DFT results

Ga dangling bond (backed by three N) with Si in place of the Ga near the interface of SiO2 on the polar faces of GaN, 0.7 Å into the GaN from interface 1, the Ga face, (0001), of GaN against SiO2 / DFT (r2SCAN) (remark: one site in one model; not checked against measurements) / passivation reaction energy (negative if exothermic) exchanging atoms with Si and α-Ga (Fermi level at mid-gap of GaN) -0.36 eV
Ga dangling bond (backed by three N) with Si in place of the Ga near the interface of Al2O3 on Al0.25Ga0.75N(0001), 0.8 Å into the Al0.25Ga0.75N from interface 1, the Ga face, (0001), of Al0.25Ga0.75N against Al2O3 / HISS (remark: one site in one model; the defect moves or rebonds away from this site; its depth differs with its charge; a hybrid's energy for a metal is a doubtful reference; not checked against measurements) / passivation reaction energy (negative if exothermic) exchanging atoms with Si and α-Ga (Fermi level at mid-gap of Al0.25Ga0.75N) -0.33 eV